First-principles data

Ti (#194), helium in an interstitial position (He$_{i}$), alternative low-energy site, He coordinated by 4 Ti, 1.65 Å from the nearest ideal Ti position / r2SCAN / Bader charge on He -0.24 e / V$_{Bader}$(He) 4.6 Å^3